Calculated properties

Within HSE06, Pu₄PI₅ (C2/m) is found to have a theoretical bandgap of 0.00 eV.
the cesium silver cerium chloride CsAg₂CeCl₆ (R-3) was studied in HSE06, where its theoretical bandgap equals 4.52 eV.